{"compound": "(2×1)-reconstructed Si₀.₅Ge₀.₅(100) with each dimer atom capped by a single H", "system": "C atom (in C5H9O2; bonded to H and 2 C) of reacted acetylacetone (enol) (turned into C5H9O2 (with H from the slab, on Si)), coverage 0.82 per nm²", "method": "r2SCAN ΔSCF on r2SCAN+rVV10 geometries", "remark": "one random arrangement of the alloy; other products may be lower", "C 1s XPS binding energy referred to the vacuum level of the surface before adsorption and calibrated to a single measured peak [eV]": 288.34}
{"compound": "methylated amorphous SiO2 (a model of SiOCH), with 2.8 Si-CH3 and 1.4 OH per nm²", "system": "reaction O-[C3H9Si]* + MoO2Cl2 → O-MoOCl2(O[C3H9Si])* at a full inhibitor layer of (dimethylamino)trimethylsilane (bound by SiMe3(NMe2) + H* → SiC3H9* + C2H7N; 0.7 per nm²), 1.45 nm² cell", "method": "HSE06-D3(BJ)//r2SCAN+rVV10", "remark": "not checked against measurements; one patch of a glass that a learned potential made; the slab may have a lower form", "ΔE_TS (vs. separated reactants) [eV]": 0.98, "ΔE‡ (from the adsorbed state) [eV]": 1.64, "E(adsorbed products) − E(separated reactants) [eV]": -0.70}
{"compound": "Mo", "space_group": "Im-3m", "system": "Pd on Mo's site", "method": "r²SCAN", "remark": "the same calculation in PBEsol missed its lab check", "relaxation volume ΔV_rel [Å3]": -0.7, "formation energy sensitivity to equibiaxial tensile strain in the (110) plane, ∂E_form/∂ε [meV/%]": 13, "slope of defect formation energy vs. axial tensile strain, uniaxial stress in the [100] direction [meV/%]": 6}
{"compound": "gas-phase EI fragmentation MnI(CO)₃ + e⁻ → [Mn(CO)₃]⁺ + I + 2e⁻", "method": "B2GP-PLYP-D3(BJ)//ωB97X-D3(BJ)", "remark": "not checked against measurements; a ground state's spin is unsure", "thermodynamic threshold (T = 0 K) [eV]": 10.21}
{"compound": "o-HfO₂(100) on a-SiO₂", "system": "O atom (bonded to 3 Hf at 2.04 to 2.19 Å; 1.8 Å into the orthorhombic HfO2 from the interface) in a stack", "method": "HSE06", "remark": "one small model of the interface", "ground-state intrinsic atomic orbital (IAO) charge on the oxygen atom [e]": -0.79}
{"compound": "orthorhombic antipolar Hf₀.₅Zr₀.₅O₂ (space group No. 61, Pbca) containing gadolinium on 6.25% of its cation sites and charge-balancing oxygen vacancies on 1.56% of its O sites", "system": "clamped to the polar phase's (001) plane at +1% biaxial strain, in its own lowest orientation, one quasi-random Hf15Zr15Gd2O63 cell", "method": "HSE06 on r2SCAN+rVV10 geometries", "remark": "not checked against measurements; 4f levels left out", "energy of the highest filled state with respect to the polar Pca2_1 film's, with the anions as the alignment reference [eV]": -0.09, "conduction-band-minimum shift from the polar Pca21 film's value, anion-aligned [eV]": 0.10}
{"compound": "(0001)-oriented β-Si₃N₄ with 6.0 NH₂ and 6.0 NH surface species per nm²", "system": "band of the bend of NH bonded to two Si (the 2nd highest in wavenumber of 4 such; one mode per cell) at the reacting site before the step N-HfCl3* + NH3 → N-HfCl2(NH2)* + HCl (earlier: HfCl4 binds at N-H and loses Cl as HCl), 1.5 nm² cell", "method": "r2SCAN+rVV10", "remark": "such values missed their lab check in r2SCAN+rVV10", "harm. freq. [cm-1]": 1170, "harmonic wavenumber ν̃ of the deuterated analogue (D instead of H) [cm-1]": 1013}
{"compound": "m-phase HfO₂ (P21/c) with a carbon content of 12.5% of all cations", "system": "stress-free, one quasi-random Hf28C4O64 cell", "method": "GGA-PBEsol", "mean static k value at fixed strain": 16.7, "smallest principal value of ε_r^S (static)": 14.8, "intermediate principal static dielectric constant at constant strain": 16.8, "largest principal static dielectric constant at fixed strain": 18.5}
{"compound": "the gas-phase reaction AlH(CH3)Cl → Al(CH3)Cl + H", "method": "a collision-limit estimate on CCSD(T)//PBE0-D3(BJ) with Lindemann falloff", "remark": "not checked against measurements", "log10 of the upper-bound rate coefficient in s⁻¹ (300 °C, 100 Pa N₂ buffer gas)": -16.0}
{"compound": "bare (100) face of TiN", "system": "reaction RuO4 → RuO3* + O* at a full inhibitor layer of benzotriazole (bound by benzotriazole → C6H4N3* + ½ H2; 5.0 per nm²), 1.78 nm² cell, gas at 10 Pa", "method": "transition-state theory on optB88-vdW//r2SCAN+rVV10", "remark": "not checked against measurements; from a constrained structure, not a true saddle; the adsorbed precursor is ionized, so this holds only at about one per cell; the final products' energy is unknown; the top may be a constrained point on the way into the layer; with estimated vibrations", "log10 of the net rate per site in s⁻¹ at 150 °C, ignoring competing reactions": -29.2, "log10 of the net rate per site in s⁻¹ at 250 °C, ignoring competing reactions": -23.5, "log10 of the net rate per site in s⁻¹ at 350 °C, ignoring competing reactions": -19.6}
{"compound": "an isolated pair of neutral N and V atoms", "system": "lowest electronic state found, spin-unrestricted", "method": "scalar-relativistic r2SCAN", "net number of unpaired electrons at 0.35 Å": 0.00, "net number of unpaired electrons at 0.4 Å": 0.00, "net number of unpaired electrons at 0.45 Å": 2, "net number of unpaired electrons at 0.5 Å": 2, "net number of unpaired electrons at 0.6 Å": 2, "net number of unpaired electrons at 0.7 Å": 4}
{"compound": "polar orthorhombic Hf₀.₅Zr₀.₅O₂ (space group 29) with cation-site Zn at 3.12% and compensating O vacancies on 1.56% of the O sublattice", "system": "stress-free, one quasi-random Zr16Hf15ZnO63 cell", "method": "r2SCAN+rVV10", "average Bader charge of Zn [e]": 1.37, "average Bader charge of Hf [e]": 2.73, "average Bader charge of Zr [e]": 2.69, "average Bader charge of O [e]": -1.35}
{"compound": "electron-impact ion-pair formation from gas-phase WF₅(OH) yielding WF₅⁺ and OH⁻", "method": "r2SCAN-D4//ωB97X-D3(BJ)", "remark": "not checked against measurements", "thermodynamic threshold (T = 0 K) [eV]": 11.48}
{"compound": "HfO₂ on InAs(001) with In termination", "system": "Hf atom (bonded to 7 O at 1.98 to 2.21 Å; 5.9 Å into the amorphous HfO2 from the interface) in a stack", "method": "PBEsol ΔSCF on HSE06 geometries", "remark": "atoms' shifts narrowly missed their lab check; one small model of the interface; the frozen core made Hf's shifts 21% too large in test molecules", "ΔBE(Hf 4f) vs. the amorphous HfO₂ interior mean [eV]": -0.01, "Hf 4f XPS shift (initial-state part, referenced to the average peak position inside the amorphous HfO₂ film) [eV]": -0.02, "Hf 4f binding-energy shift due to final-state effects (reference: average line inside the amorphous HfO₂ film) [eV]": 0.01}
{"compound": "amorphous In-Ga-Zn oxide (In:Ga:Zn = 1:3:2)", "system": "Ga atom (bonded to 4 O at 1.84 to 1.93 Å), defect-free, quenched sample 2", "method": "r2SCAN with semicore states", "remark": "such values missed their lab check; a learned potential made the glass", "NQCC C_Q for Ga-71 [MHz]": 17.5}
{"compound": "melt-quenched amorphous InGaZnO₄ (quench rate 270 K/ps)", "system": "14 non-hydroxyl O atoms (those within 4 Å of the defect) at interstitial H (charge +1; as a hydroxyl; nearest metals Ga at 2.4 Å, In at 2.6 Å, In at 2.8 Å, Zn at 2.9 Å and Ga at 3.1 Å)", "method": "r²SCAN", "remark": "not checked against measurements; a learned potential made the glass; without the cell's charged background, about 0.2 eV higher per unit of positive charge", "average defect-induced change in the initial-state O 1s binding energy of the same atoms [eV]": 0.14}
{"compound": "gas-phase EI fragmentation GeHF + e⁻ → [GeF]⁺ + H + 2e⁻", "method": "B2GP-PLYP-D3(BJ)//ωB97X-D3(BJ)", "remark": "not checked against measurements", "thermodynamic threshold (T = 0 K) [eV]": 10.21}
{"compound": "W at the (112̄3)[11̄00] symmetric tilt grain boundary in hcp Ru", "system": "substituting for Ru, 1.21 solute atoms per nm²", "method": "PBEsol + Landauer transport", "remark": "the same calculation in r2SCAN missed its lab check on pure metals' clean boundaries; may not be converged", "added area-specific resistance vs. the undoped boundary [fΩ m²]": -0.003, "area-specific resistance [fΩ m²]": 0.645, "mean electron reflection probability [%]": 52.7, "areal Landauer conductance [×10¹⁵ S/m²]": 0.8176}
{"compound": "gaseous RuO(OH)2", "system": "name: dihydroxooxoruthenium", "method": "ωB97M-V//ωB97X-D3(BJ)", "remark": "not checked against measurements; a ground state's spin is unsure", "ionisation energy (vertical) [eV]": 9.68, "IE_ad [eV]": 9.30, "vertical electron affinity [eV]": 1.95, "EA_ad [eV]": 2.15}
{"compound": "gallium phosphide", "system": "iron interstitial, in the growth that favours it most, with chemical potentials relative to the elements of -0.09 eV for Fe", "method": "r2SCAN with HSE06 band edges", "remark": "a lower state may be missing; an unsure finite-size correction; not checked against measurements", "E_form at the VBM (q = +3) [eV]": 1.56}
{"compound": "gaseous As(OEt)3", "method": "PBE0-D3(BJ)", "μ [D]": 1.46, "HOMO level [eV]": -7.42, "calculated HOMO-LUMO separation [eV]": 7.23, "E_ZPE [kJ/mol]": 556.2, "entropy at 298 K and standard pressure [J/(mol K)]": 501, "harmonic frequency of the strongest IR band [cm-1]": 1093}
{"compound": "bare Ir(111) surface", "system": "surface Ir atom (bonded to 9 Ir, and to Cl of the adsorbate; level with the adsorbate-free surface's top heavy atom; one of 3 alike) beside the adsorbed product of the step AlCl3 → AlCl2* + Cl*, coverage 0.98 per nm²", "method": "PBEsol ΔSCF on r2SCAN+rVV10 geometries", "remark": "its lab check passed, but had no case like this; the product may have lower forms", "E_B(Ir 4f7/2) (E_F = 0, calibrated to one experimental line) [eV]": 60.45, "Ir 4f7/2 BE shift from the substrate signal [eV]": -0.36}
{"compound": "Cl⁻ production by DEA to gas-phase SiCl₄ with SiCl₃ as the neutral fragment", "method": "B2GP-PLYP-D3(BJ)//ωB97X-D3(BJ)", "remark": "not checked against measurements", "thermodynamic threshold (T = 0 K) [eV]": 1.08}
{"compound": "Ir_4 on clean β-Mo₂N(001)", "system": "lowest heaped or upright form", "method": "GGA-PBEsol", "shortest Ir-Ir internuclear distance in the cluster [angstrom]": 2.46, "distance to the nearest surface N atom [angstrom]": 1.95, "q_B(cluster) [e]": -1.58, "cluster net spin magnetic moment from Hirshfeld analysis [μB]": 0.0, "energy to detach the cluster from the support with its shape held frozen (positive if bound) [eV]": 14.63}